At the rev-vdW-DF2 level, the HBr(a) → Br(a) + H(a) dissociation step on the Al-terminated Al₃Ta(110) facet shows a d(Br–H) at the transition state for the bond being cleaved of 1.63 Å, an absolute value of the transition-state imaginary frequency, frozen slab of 335 cm⁻¹, a net charge on the adsorbate at the saddle point (Bader partitioning) of -0.36 e and a ΔE_ZPE‡ for the forward reaction of -0.08 eV.